Compound	Space group	Theory	Result
Mg3Au2Ge	P4/mmm	DFT-r2SCAN	maximum ρλ over the transport axes 10.4 ×10⁻¹⁶ Ω m²
La$_{2}$Pt$_{4}$Ge$_{3}$Bi	P$\bar{4}$m2, tetragonal	DFT-r2SCAN	maximum ρλ over the transport axes 21.0 ×10⁻¹⁶ Ω m²
V$_{4}$GaAsN$_{2}$	P$\bar{6}$m2, hexagonal	DFT-r2SCAN	maximum ρλ over the transport axes 29.3 ×10⁻¹⁶ Ω m²; transport spin polarization -10 %
intermetallic Li$_{2}$CaMg$_{10}$	Fmmm, orthorhombic	DFT-r2SCAN	maximum ρλ over the transport axes 14.8 ×10⁻¹⁶ Ω m²
intermetallic Ag$_{7}$ZnGa$_{2}$Sn$_{2}$	Cmmm, orthorhombic	DFT-r2SCAN	maximum ρλ over the transport axes 12.5 ×10⁻¹⁶ Ω m²
ordered Mg$_{0.75}$Zn$_{0.25}$	Cmcm, orthorhombic	DFT-r2SCAN	maximum ρλ over the transport axes 14.1 ×10⁻¹⁶ Ω m²
intermetallic MgZrBi	P4/nmm, tetragonal	DFT-r2SCAN	maximum ρλ over the transport axes 576 ×10⁻¹⁶ Ω m²
strontium aluminum silicide (Sr$_{3}$AlSi$_{3}$)	C2/m, monoclinic	DFT-r2SCAN	maximum ρλ over the transport axes 106 ×10⁻¹⁶ Ω m²
LaPt4ZnAl2	R-3m	DFT-r2SCAN	maximum ρλ over the transport axes 28.7 ×10⁻¹⁶ Ω m²
intermetallic WCoRu	Ima2, orthorhombic	DFT-r2SCAN	maximum ρλ over the transport axes 17.7 ×10⁻¹⁶ Ω m²; transport spin polarization -12 %
intermetallic Hf$_{2}$NiAu$_{3}$	P4mm, tetragonal	DFT-r2SCAN	maximum ρλ over the transport axes 202 ×10⁻¹⁶ Ω m²
Sc4Rh2AuIn	R-3m	DFT-r2SCAN	maximum ρλ over the transport axes 12.8 ×10⁻¹⁶ Ω m²